formula & space group & functional & remark & specific surface energy [J/m²] \\
\hline
(121)-oriented Au2SnTeS2 surface & Imm2, orthorhombic & r2SCAN+rVV10 & perhaps lowered by a distortion & 0.3 \\